crystal & space group & system & method & remark & hole effective mass (harmonic mean over directions) [m0] \\
\hline
monoclinic C$_{14}$H$_8$Se$_2$ & #14 & on the lattice of C14H8S2 & DFT-LDA & doubtful & 2.032 \\